DFT results

P2Ti (I4/mcm); r2SCAN; ΔHf: -0.8 eV atom⁻¹
Fe2Si (P-3m1); r2SCAN; net magnetization: 1.3 μ_B/atom
Yb3LuNiCu3Sn4 (Pmc21), (011) surface; r2SCAN; non-dissociative NH3 adsorption energy with the r2SCAN functional: -1.17 eV
ZrTiC2 (R-3m), (10-14) surface; the study of adsorption in HSE06 (starting from r2SCAN's structures); HSE06-calculated hydrogen adsorption energy ΔE_H: -0.81 eV; HSE06-calculated nitrogen adsorption energy ΔE_N: -0.38 eV; HSE06 adsorption energy of H relative to that of N: -0.44 eV
Cd2SSe (I41/amd); HSE06; calculated smallest direct band-gap energy Eg,dir: 1.51 eV; calculated band gap with SOC: 0.64 eV
NaS4W (P2); r2SCAN+rVV10; mean atomic volume: 22 Å³ per atom
N9O3Zr8 (R-3); r2SCAN; modulus of rigidity: 92 GPa; Young's modulus E: 241 GPa
Ga6O32Ti6Zn11 (R-3m); HSE06; ΔHf: -2.2 eV atom⁻¹